We ran PBEsol ΔSCF on r²SCAN+rVV10 geometries on a clean α-Al2O3(1-102) slab and found that its EB(O 1s) (interior site ~4 Å deep, E_vac = 0, calibrated to one experimental line) is 536.13 eV.
When a surface O atom (bonded to Si, and to B of the adsorbate; 0.3 Å below the adsorbate-free surface's top heavy atom) beside the adsorbed product of the step O-H* + BCl3 → O-BCl2* + HCl on α-cristobalite SiO2(101) surface with 4.9 single silanol groups per nm² (coverage 0.61 × 10¹⁴ cm⁻²) is calculated with HSE06 ΔSCF on r²SCAN+rVV10 geometries (remark: its lab check passed, but had no case like this; the product may have lower forms), the O 1s XPS binding energy referred to the vacuum level of the surface before adsorption and calibrated to a single measured peak is 538.65 eV and the ΔBE(O 1s) vs. the substrate peak is 0.70 eV.
When a surface O atom (bonded to Ga, and to Si of the adsorbate; 0.4 Å above the adsorbate-free surface's top heavy atom) beside the adsorbed product of the step O-H* + Si2Cl6 → O-Si(SiCl3)Cl2* + HCl (SiCl3 = trichlorosilyl) on a-InGaZnO4 (6.9 OH/nm²) (coverage 0.86 × 10¹⁴ cm⁻²) is calculated with PBEsol ΔSCF on r²SCAN+rVV10 geometries (remark: its lab check passed, but had no case like this; one small patch, and a learned potential made the glass; the surface is metastable, as it has a lower form; the product may have lower forms), the O 1s XPS binding energy referred to the vacuum level of the surface before adsorption and calibrated to a single measured peak is 536.44 eV and the ΔBE(O 1s) vs. the substrate peak is 1.79 eV.
We ran r²SCAN ΔSCF on r²SCAN+rVV10 geometries on an O atom (in CO; bonded to C) of reacted CO (inserted into a surface Si-Si bond) on (2×1)-reconstructed Si(100) surface with each dimer atom capped by one H (coverage 0.85 × 10¹⁴ cm⁻²) (remark: other products may be lower; less sure, as electrons probably drifted into a level that the hole pulls down) and found that its O 1s XPS binding energy referred to the vacuum level of the surface before adsorption and calibrated to a single measured peak is 535.54 eV.
We ran PBEsol ΔSCF on r²SCAN+rVV10 geometries on an O atom (in HO2; bonded to H and O, and to Hf of the surface) of reacted H2O2 (split into HO2 (on Hf) and H (on O)) on clean (-111)-oriented monoclinic HfO2 surface (coverage 0.76 × 10¹⁴ cm⁻²) (remark: its lab check passed, but had no case like this; other products may be lower; less sure, as electrons probably drifted into a level that the hole pulls down) and found that its O 1s XPS binding energy referred to the vacuum level of the surface before adsorption and calibrated to a single measured peak is 538.80 eV and its ΔBE(O 1s) vs. the substrate peak is 3.15 eV.
We ran r²SCAN ΔSCF on r²SCAN+rVV10 geometries on an O atom (bonded to C, and to Ru of the surface; one of 3 alike) of intact adsorbed tricarbonyl(1,3-cyclohexadiene)ruthenium on 0.25 ML O(hcp)/Ru(0001)-(2×2) (coverage 0.99 × 10¹⁴ cm⁻²) (remark: its lab check passed, but had no case like this) and found that its Fermi-referenced O 1s XPS binding energy calibrated to a single measured peak is 531.07 eV.
We ran r²SCAN ΔSCF on r²SCAN+rVV10 geometries on an O atom (bonded to C, and to Mo of the surface) of intact adsorbed tricarbonyl(2,3-dimethylbutadiene)ruthenium on Mo(110), with half a layer of O in threefold hollows (2×1) (coverage 0.89 per nm²) (remark: its lab check passed, but had no case like this; at best metastable, as a reacted form is lower) and found that its Fermi-referenced O 1s XPS binding energy calibrated to a single measured peak is 530.72 eV.
When an O atom (in CH3O; bonded to C, and to 3 La of the surface; accepting an H bond from O) of reacted MeOH (split into CH3O (on La) and H (on La and O)) on clean hexagonal La2O3(0001) (coverage 0.83 × 10¹⁴ cm⁻²) is calculated with HSE06 ΔSCF on r²SCAN+rVV10 geometries (remark: its lab check passed, but had no case like this; other products may be lower; a little less sure, as it converged slowly), the O 1s XPS binding energy referred to the vacuum level of the surface before adsorption and calibrated to a single measured peak is 534.99 eV.